[r²SCAN] β-Si₃N₄, Si-site Ge neighboring Si-site Hf (Ge_Si–Hf_Si), charge -2, atom: Hf with 6 N at 1.92 to 2.71 Å, part of the defect: QTAIM atomic charge of Hf in the ground state = 2.38 e